Calculated properties

According to r²SCAN+SOC, Sc2HfVO (P4/mmm, #123) (using the Sc2HfNbO cell parameters) has a net magnetization of 0.36 μB per atom. At the DFT-LDA level, ordered CdSnAs0.5Sb1.5 (C2, #5) shows an average volume per atom of 31.6 A^3/atom.